DFT results

## amorphous SiO_x (x = 1.5) in a supercell of composition Si44O66, reaction Si-Si + HCl → Si-Cl + H-Si of one molecule with one Si-Si bond, avg. over 3 typical bond sites
PBE0-D3(BJ) on r2SCAN+rVV10 geometries results
remark: the same calculation in r2SCAN+rVV10 missed its lab check on reaction energies; the glass is a bond-switching model; many such bonds gave no path
energy of the product minus that of the free molecule plus the empty glass: 0.02 eV